Calculated properties

compound  method  remark  depth of the deepest binding site below the free-atom energy (positive if bound) [eV]  energy at the top of the pass-through barrier, relative to the atom far from the sheet [eV]
one Al adatom on freestanding perfect h-BN monolayer with the in-plane lattice expanded by 6% biaxially  HSE06+rVV10 on r²SCAN+rVV10 geometries  the same calculation in r2SCAN+rVV10 missed its lab check  0.50  2.26